W2SiP in P4mm, no. 99
functional: SOGGA11
density of states within about 0.2 eV of the Fermi level: 0.290 states/eV per atom
mean Fermi velocity: 5.854 10⁵ m/s

Mg2H2O3 in P-3m1, no. 164, ε_[11-20] = -3%, uniaxial
functional: PET-OMAD-S+D3(BJ) (machine-learned potential)
volume: 8.0 Å³ per atom

Mg2RhAu4 in I4/mmm, no. 139
functional: PBEsol+DMFT
largest lasting moment of a d shell in the paramagnet: 0.057 μB
largest instantaneous moment of a d shell: 1.058 μB
mass enhancement of the quasiparticles: 1.055

WCuAl in Imma, no. 74
functional: LAK
density of states within about 0.2 eV of the Fermi level: 0.263 states/eV per atom

monoclinic In2Ge2O7, +2.4% [100]/[010] shear strain
functional: DD-RSH-CAM
calculated smallest direct gap: 5.649 eV
experiment: unstrained In2Ge2O7 (C2/m): band gap 4.43 eV

KAlSiO4 in I-4, no. 82, +2.4% biaxial strain parallel to (110)
functional: HSE06+BSE
binding energy of the lowest direct exciton: 1.100 eV
refractive index at 589 nm with excitons: 1.583
experiment: unstrained KAlSiO4 (kalsilite, P63): refractive index 1.542 (at 589 nm)

VWSi2C4 in P3m1, on the lattice of HfWSi2C4
functional: DFT-PBEsol
density of states within about 0.2 eV of the Fermi level: 0.401 states/eV per atom

Hf4AuN2S in P-6m2, no. 187
functional: HISS
calculated band gap: 0.00 eV

ordered MgS0.25Te0.75 in Cm, no. 8, +2% biaxial strain parallel to (001)
functional: DFT-HSE06
calculated band gap: 2.63 eV

ordered W0.75Mo0.25S0.75Se1.25 in P3m1, no. 156, -2% biaxial strain parallel to (0001)
functional: HISS
calculated band gap: 1.28 eV

CuPt-ordered In0.5Ga0.5P in R3m, no. 160, +1% biaxial strain parallel to (10-10)
functional: DFT-PBEsol
calculated band gap: 0.53 eV
experiment: unstrained In0.5Ga0.5P (CuPt-ordered, R3m): band gap 1.85 eV (298 K, ordered alloy, smallest gap observed)

SnPb4Se2Te3 in R3m
functional: PET-OMAD-S (machine-learned potential)
lowest optical phonon at the zone centre (negative if imaginary): 31.63 cm⁻¹

BaSrPtGa in R3m
functional: SCAN
volume: 35.8 Å³ per atom

1T-NbSe2, 4 GPa
functional: GFN1-xTB (tight binding)
density of states within about 0.2 eV of the Fermi level: 1.129 states/eV per atom
mean Fermi velocity: 2.342 10⁵ m/s

Bi2O2Te in I4/mmm
functional: MACE-MPA-0 (machine-learned potential)
remark: without LO-TO splitting
highest zone-center phonon: 398 cm⁻¹

LiClF4 in I-4, no. 82
functional: DFT-r2SCAN
mean electronic relative permittivity: 2.254
long-wavelength refractive index (mean over directions): 1.501
birefringence (extraordinary less ordinary index): -0.305

CaPt3B in P-6m2, no. 187
functional: r²SCAN+SOC
formation energy: -0.76 eV per atom

CaCdZn2S4 in Amm2, no. 38, ε_[100] = -1.5%, uniaxial
functional: DFT-r2SCAN
lattice constant a: 3.943 Å
lattice constant b: 7.971 Å
lattice constant c: 11.90 Å
density: 3.654 g/cm³
mean distance to the nearest neighbour: 2.412 Å
shortest distance from Zn to its first shell of neighbours: 2.331 Å

Zr3Pd4Sb4 in I-42m, no. 121
functional: PBEsol+DMFT
largest lasting moment of a d shell in the paramagnet: 0.000 μB
largest instantaneous moment of a d shell: 0.789 μB

LaLuSi2O7 in C2, no. 5
functional: sX-LDA
calculated smallest direct gap: 6.133 eV

Hg7Se6Te in R3m, no. 160
functional: MACE-MPA-0 (machine-learned potential)
lowest optical phonon at the zone centre (negative if imaginary): 14.48 cm⁻¹

1T-PtSe2 in P-3m1
functional: rev-vdW-DF2
density of states within about 0.4 eV of the Fermi level: 0.284 states/eV per atom

AlP3 in R-3m, no. 166
functional: DFT-HSE06
density of states within about 0.2 eV of the Fermi level: 0.027 states/eV per atom

TlIn3H4Te4 in P1, no. 1
functional: MACE-MPA-0+D3(BJ) (machine-learned potential)
remark: doubtful: it relaxed to a cell whose proportions differ from the given one's by over 8%
volume: 31.1 Å³ per atom